crystal & symmetry & functional & result \\
\hline
Sn4SiS6 & Cc & r2SCAN+rVV10 & avg. Bader charge (Sn) 1.05 e; avg. Bader charge (Si) 2.68 e; avg. Bader charge (S) -1.15 e \\
NH$_{4}$ReCl$_{6}$ & C2/c, no. 15 & r2SCAN+rVV10 & avg. Bader charge (N) -1.13 e; avg. Bader charge (H) 0.49 e; avg. Bader charge (Re) 1.98 e; avg. Bader charge (Cl) -0.47 e \\
KCuPO4 & Cmce & r2SCAN+U & avg. Bader charge (K) 0.89 e; avg. Bader charge (Cu) 1.23 e; avg. Bader charge (P) 3.85 e; avg. Bader charge (O) -1.49 e \\
pyrite-type magnesium peroxide & - & r²SCAN & avg. Bader charge (Mg) 1.76 e; avg. Bader charge (O) -0.88 e \\
Sc2Pd2Si3 & Cmcm & r²SCAN & avg. Bader charge (Sc) 1.58 e; avg. Bader charge (Pd) -0.92 e; avg. Bader charge (Si) -0.44 e \\
BaPt2Ga & P63/mmc & r²SCAN & avg. Bader charge (Ba) 1.32 e; avg. Bader charge (Pt) -0.93 e; avg. Bader charge (Ga) 0.53 e \\
KN$_{2}$SO$_{2}$F$_{5}$ & P2$_{1}$/m, no. 11 & r2SCAN+rVV10 & avg. Bader charge (K) 0.91 e; avg. Bader charge (N) 0.05 e; avg. Bader charge (S) 3.58 e; avg. Bader charge (O) -0.58 e; avg. Bader charge (F) -0.69 e \\
LiSr$_{4}$B$_{3}$N$_{6}$ & Im$\bar{3}$m, no. 229 & r²SCAN & avg. Bader charge (Li) 0.91 e; avg. Bader charge (Sr) 1.54 e; avg. Bader charge (B) 2.08 e; avg. Bader charge (N) -2.22 e \\
MgZn$_{2}$Ga & Cmcm, no. 63 & r²SCAN & avg. Bader charge (Mg) 1.59 e; avg. Bader charge (Zn) -0.39 e; avg. Bader charge (Ga) -0.81 e \\
SrRh$_{2}$P$_{2}$ & P3$_{2}$21, no. 154 & r²SCAN & avg. Bader charge (Sr) 1.43 e; avg. Bader charge (Rh) -0.31 e; avg. Bader charge (P) -0.40 e \\
SrYAgS3 & Pnma & r²SCAN & avg. Bader charge (Ag) 0.20 e; avg. Bader charge (Sr) 1.57 e; avg. Bader charge (Y) 2.02 e; avg. Bader charge (S) -1.26 e \\
Ba$_{2}$In$_{2}$Bi$_{2}$P & C2/m, no. 12 & r2SCAN+rVV10 & avg. Bader charge (Ba) 1.26 e; avg. Bader charge (In) 0.17 e; avg. Bader charge (Bi) -0.70 e; avg. Bader charge (P) -1.47 e \\